DFT results

Compound; Symmetry; Case; Functional; Remark; Mean electron mass [m_e]
rhombohedral C5Si4Sn; R3m; +1% isotropic strain within the (0001) plane; GGA-PBE; -; 0.38
Y2PF3; Cmmm; at 6 GPa; GGA-PBEsol; -; 0.85
monoclinic Al3In2N8Y3; Cm; -0.8% isotropic strain within the (001) plane; GGA-PBEsol; doubtful; 0.48
monoclinic HfO8Ti2Zr; Pm; +3% uniaxial deformation along [010], cell otherwise fixed; WC; -; 1.35
trigonal Cu2GaO4Sc; P-3m1; -3% isotropic strain within the (0001) plane; PBEsol+U; -; 0.43
monoclinic O6Se2TiZr3; Pm; -; GGA-PBE; doubtful; 3.19
Al4P3As; R3m; -; BLYP; -; 0.35
tetragonal NbRb3Se4; I-42m; -; GGA-PBE; -; 1.13